DFT results

Compound & Symmetry & Case & Functional & Remark & Result \\
\hline
Y$_{2}$O$_{3}$(111) (bixbyite, fluorinated, bridging F at 3.1 nm⁻²) & - & surface Y atom (bonded to 5 O, and to S of the adsorbate; 1.4 Å below the adsorbate-free surface's top heavy atom; one of 3 alike) beside reacted EtSH (split into C2H5S (on Y) and H (on O)), coverage 0.52 per nm² & r²SCAN on r²SCAN+rVV10 geometries & other products may be lower & Bader charge of Y (ground state) 2.20 e; Bader charge of Y (with the core hole, counting its charge) 2.48 e; range of the initial-state Y 3d5/2 shifts over the like atoms (highest less lowest) 0.41 eV \\
interstitial H in amorphous Ga-Zn-O with an Ga/Zn atomic ratio of 1/1 & - & 162-atom sample no. 7 & HISS + transition-state theory with r²SCAN prefactors & a learned potential made the glass; the activation energy is too high, to judge by measurements & activation energy of the defect's diffusivity (charge +1, 100 to 400 °C) 1.19 eV; log10 of the diffusivity's Arrhenius prefactor in cm²/s (charge +1, 100 to 400 °C) -1.9 \\
bare (100) surface of ZrN & - & ordered monolayer of the phosphonic acid C6H7O3P (R-PO(OH)2 → RPO3H* + ½ H2, R = phenyl), 4.77 molecules per nm², 2 per cell & rev-vdW-DF2 & this kind of calculation missed its lab check; such changes were mostly too negative & change in work function on coating -0.02 eV \\
gallium sesquioxide & R$\bar{3}$c & corundum-type structure, in shear on (0001) along [1-100], other stresses relaxed & r2SCAN & - & strain normal to the plane (at 15.8% shear strain) 1.5 %; strain normal to the plane (at 17.5% shear strain) 1.9 %; strain normal to the plane (at 21% shear strain) 2.9 %; strain normal to the plane (at 24.5% shear strain) 4.2 %; strain normal to the plane (at 28% shear strain) 5.7 % \\
Cl on O's site in amorphous Ga-Zn oxide (Ga:Zn = 2:1) & - & - & HSE06 & a learned potential made the glass; not checked against measurements & standard deviation over sites of the Fermi level, counted upwards from the conduction band minimum, at which the ion takes two electrons and parts into a neutral O vacancy and a distant ion (charge +1) 0.37 eV \\
non-crystalline Ga-Zn oxide of metal composition Ga:Zn = 1:5 & - & O atom (neighbours Zn at 1.94 Å (which has 4 O), Zn at 2.02 Å (4 O), Zn at 2.07 Å (4 O), Zn at 2.10 Å (4 O), Zn at 2.28 Å (5 O); 2.67 Å from the defect) at interstitial H (charge -1; as H on metal; nearest metals Zn at 1.7 Å, Zn at 1.8 Å, Zn at 2.8 Å, Zn at 3.3 Å and Zn at 3.4 Å) & HSE06 on r²SCAN geometries & such values missed their lab check; a learned potential made the glass; usually not the lowest form at this charge & quadrupole coupling C_Q of ¹⁷O 1.43 MHz; field-gradient asymmetry η 0.49 \\
an intermediate of the gas-phase ligand exchange CoCl2 + AlH(CH3)2 → CoHCl + Al(CH3)2Cl & - & quartet, with both the old and the new bonds & r²SCAN-D4//ωB97X-D3(BJ) & not checked against measurements & enthalpy at 298 K relative to the separated reactants -157.4 kJ/mol \\
clean Cu(100) & - & gain peak (mostly the symmetric C-H stretch of CH3 bonded to N) in the infrared difference spectrum (after less before, reacting groups only, field normal to the surface, 20 cm-1 line width) of the step SiMe3(NMe2) → SiMe3* + NMe2*, 1.0 nm² cell & r²SCAN+rVV10 & such values missed their lab check in r2SCAN+rVV10; the product may have lower forms & harmonic wavenumber 2885 cm-1 \\
Ce-alloyed polar Pca2₁ Hf$_{0.5}$Zr$_{0.5}$O$_{2}$ with Ce on 12.5% of cation sites & - & (001) film at -2% biaxial strain, one quasi-random Hf14Zr14Ce4O64 cell, uniform polarization reversal through the tetragonal structure & LDA & the same calculation in r2SCAN+rVV10 missed its lab check; real films switch at far lower fields & intrinsic coercive field from the path's steepest slope (forward) 13.3 MV/cm; intrinsic coercive field from the path's steepest slope (backward) 12.9 MV/cm \\
P21/c monoclinic phase of HfO$_{2}$ with Na dopants at 6.25% of cation sites and charge-neutralizing O vacancies at 4.69% of sites & - & stress-free, one quasi-random Hf30Na2O61 cell & r²SCAN+rVV10 & - & mean static permittivity (at fixed strain) 16.4; lowest principal static permittivity (at fixed strain) 14.2; middle principal static permittivity (at fixed strain) 17.2; highest principal static permittivity (at fixed strain) 17.9 \\
rutile germanium(IV) oxide & - & ($\mathrm{Si_{Ge}}$–$\mathrm{As_{Ge}}$) defect complex, in its lowest form at each charge & r2SCAN & its two charges lie on unlike sites or axes; one charge would lose its carrier to a band; not checked against measurements & transition level above valence band (+1/-1) 2.56 eV; pressure coefficient of the transition level's height above the valence band (+1/-1) 35 meV/GPa; pressure coefficient of the transition level's depth below the conduction band (+1/-1) 16 meV/GPa \\
gaseous In(NH2)(NHtBu)2 & - & name: amidobis(tert-butylamido)indium & ωB97M-V//ωB97X-D3(BJ) & - & change in the cation's energy on relaxing from the neutral's geometry -0.55 eV \\
hydroxylated monoclinic ZrO2(-111), with 2.3 terminal OH, 2.3 bridging OH and 2.3 H2O per nm² & - & etch step *Zr + *OH + HF(g) + NH3(g) → *Zr-F + H2O(g) + NH3(g) (HF turning OH into H2O, with NH3 as the proton's relay), 1.33 nm² cell & HSE06-D3(BJ)//r²SCAN+rVV10 & not checked against measurements; a higher saddle may lie on the way; the product is barely a minimum; the saddle covers only a later part of the step; the saddle covers only part of the step & reverse barrier (from the adsorbed products) 0.03 eV \\
rutile-type TiO$_{2}$ with 1 Mg and 2 Sb substituted on the Ti sublattice per 16-formula-unit cell & - & lowest arrangement found, stress-free, space group P1, the ideal rutile cell's axes a ≤ b, single domain at 0 K and fixed strain & PBEsol & the same calculation in r2SCAN+rVV10 missed its lab check; the rutile cell can't hold a distortion that may lower it; functionals disagree on whether it's polar; the cell is polar, so this may be a frozen ferroelectric's response; undoped rutile TiO2 comes out much too soft & permittivity between fields of ±1 MV/cm (along c) 303; polarization induced by 1 MV/cm (along c, in the stiffer sense) 25.19 μC/cm²; energy density stored at 1 MV/cm (along c, in the stiffer sense) 6.66 J/cm³; polarization induced by 1 MV/cm (along c, in the softer sense) 28.25 μC/cm²; energy density stored at 1 MV/cm (along c, in the softer sense) 8.10 J/cm³ \\
the reaction (CH3)2NNH2* → CH3N(CH2)NH2* + H* on Mo(110) precovered with 8.0 Cl per nm² & - & 1.12 nm² cell & harmonic transition-state theory on r²SCAN+rVV10//rev-vdW-DF2 & the same calculation in rev-vdW-DF2 missed its lab check on clean surfaces' barriers; the barrier may be too high, as the path starts above the reactants' lowest state; may be too fast, as any rise to the separated fragments isn't counted & log10 of the reaction probability per collision from the gas (300 °C, if the layer doesn't block it) -10.5 \\
α-cristobalite SiO$_{2}$(101) slab bearing 4.9 single silanols (≡Si-OH) per square nanometer of surface & - & loss peak (mostly the O-H stretch of hydrogen-bonded OH bonded to Si; the 3rd highest in wavenumber of 3 such) in the infrared difference spectrum (after less before, reacting groups only, field normal to the surface, 20 cm-1 line width) of the step Si-O-H* + HfCl4 → Si-O-HfCl3* + HCl (earlier: SiCl4 binds at O-H and loses Cl as HCl, then H2O replaces the grafted group's Cl with OH, releasing HCl (three times)), 1.6 nm² cell & r²SCAN+rVV10 & not checked against measurements; the product may have lower forms & infrared intensity lost (per cell, as that of one line of the same height) 8.1 km/mol \\